When Lu₂Mn₃NiSi₄ (C222) is calculated with hybrid DFT (HSE06) (remark: doubtful; without LO-TO splitting), the highest zone-center phonon is 454 cm⁻¹.

We ran LAK on InZn₅ (P4/mmm) and found that its density of states within about 0.2 eV of the Fermi level is 0.286 states/eV per atom.